We ran hybrid DFT (HSE06) on Cl substituting for S (3-fold site) in Mo3S4 (R-3) (1 in 16) (remark: doubtful: it includes the strain energy of another functional's geometry) and found that its substitution energy is -0.44 eV.
We ran BEEF-vdW on a neutral Sb antisite on the Ca site in Ca₂Pd₄InSb₃ (#115) (30-atom cell) and found that its density of states within about 0.4 eV of the Fermi level is 0.467 states/eV per atom.